DFT results

ScCa4Se5 [I4/mmm] by r2SCAN+rVV10 (remark: metallic, and in good metals electrons carry most of the heat) → ratio of bulk modulus to shear modulus 1.46, longitudinal speed of sound 5.26 km/s, speed of sound (transverse waves) 3.15 km/s, average elastic wave velocity vm 3.49 km/s, Debye temperature 358 K, minimum lattice thermal conductivity κ_min 0.76 W/(m·K)
Co8Si [I4/mmm] by r²SCAN (remark: metallic, and in good metals electrons carry most of the heat) → ratio of bulk modulus to shear modulus 2.31, longitudinal speed of sound 6.14 km/s, speed of sound (transverse waves) 3.22 km/s, average elastic wave velocity vm 3.60 km/s, Debye temperature 485 K, minimum lattice thermal conductivity κ_min 1.4 W/(m·K)
BaGa2GeSe6 [P1] by r2SCAN+rVV10 → ratio of bulk modulus to shear modulus 2.09, longitudinal speed of sound 3.28 km/s, speed of sound (transverse waves) 1.77 km/s, average elastic wave velocity vm 1.98 km/s, Debye temperature 197 K, minimum lattice thermal conductivity κ_min 0.43 W/(m·K)
NiCoSi [Pnma] by r²SCAN (remark: metallic, and in good metals electrons carry most of the heat) → ratio of bulk modulus to shear modulus 2.23, longitudinal speed of sound 6.65 km/s, speed of sound (transverse waves) 3.52 km/s, average elastic wave velocity vm 3.94 km/s, Debye temperature 533 K, minimum lattice thermal conductivity κ_min 1.6 W/(m·K)
AlGa2CuCa [I-4m2] by r²SCAN (remark: metallic, and in good metals electrons carry most of the heat) → ratio of bulk modulus to shear modulus 1.90, longitudinal speed of sound 5.05 km/s, speed of sound (transverse waves) 2.81 km/s, average elastic wave velocity vm 3.13 km/s, Debye temperature 353 K, minimum lattice thermal conductivity κ_min 0.85 W/(m·K)
V2CrAg2S6 [C2/m] by r²SCAN → ratio of bulk modulus to shear modulus 3.48, longitudinal speed of sound 4.39 km/s, speed of sound (transverse waves) 2.00 km/s, average elastic wave velocity vm 2.26 km/s, Debye temperature 248 K, minimum lattice thermal conductivity κ_min 0.64 W/(m·K)
C6H6CuN2O4 [C2/c] by r2SCAN+rVV10 → ratio of bulk modulus to shear modulus 2.31, longitudinal speed of sound 4.84 km/s, speed of sound (transverse waves) 2.53 km/s, average elastic wave velocity vm 2.84 km/s, Debye temperature 399 K, minimum lattice thermal conductivity κ_min 1.2 W/(m·K)
Zr4CuSe8 [F-43m] by r²SCAN (remark: metallic, and in good metals electrons carry most of the heat) → ratio of bulk modulus to shear modulus 2.21, longitudinal speed of sound 4.08 km/s, speed of sound (transverse waves) 2.17 km/s, average elastic wave velocity vm 2.42 km/s, Debye temperature 247 K, minimum lattice thermal conductivity κ_min 0.55 W/(m·K)
NaVO5P [P21/c] by r2SCAN+U → ratio of bulk modulus to shear modulus 1.65, longitudinal speed of sound 7.18 km/s, speed of sound (transverse waves) 4.16 km/s, average elastic wave velocity vm 4.62 km/s, Debye temperature 618 K, minimum lattice thermal conductivity κ_min 1.7 W/(m·K)
PtNi2Si [Fmmm] by r²SCAN (remark: metallic, and in good metals electrons carry most of the heat) → ratio of bulk modulus to shear modulus 2.82, longitudinal speed of sound 5.33 km/s, speed of sound (transverse waves) 2.61 km/s, average elastic wave velocity vm 2.94 km/s, Debye temperature 383 K, minimum lattice thermal conductivity κ_min 1.1 W/(m·K)
RhCdHoO4 [Imma] by r²SCAN → ratio of bulk modulus to shear modulus 3.88, longitudinal speed of sound 4.85 km/s, speed of sound (transverse waves) 2.13 km/s, average elastic wave velocity vm 2.40 km/s, Debye temperature 301 K, minimum lattice thermal conductivity κ_min 0.90 W/(m·K)
LaSrBa2S4 [P2/m] by r2SCAN+rVV10 (remark: metallic, and in good metals electrons carry most of the heat) → ratio of bulk modulus to shear modulus 1.74, longitudinal speed of sound 4.76 km/s, speed of sound (transverse waves) 2.71 km/s, average elastic wave velocity vm 3.02 km/s, Debye temperature 293 K, minimum lattice thermal conductivity κ_min 0.60 W/(m·K)